Crystal; Symmetry; Case; Functional; Result; measured
AsBr₂Ca₄Sb; I-4m2; -; HSE; calculated E_g^dir 2.126 eV; -
Ni2MnGa; I4/mmm; at 5 GPa; GGA-PBEsol; calculated E_g 0.00 eV; Ni2MnGa (phase not stated) at ambient pressure: band gap 0 eV (metallic, no gap)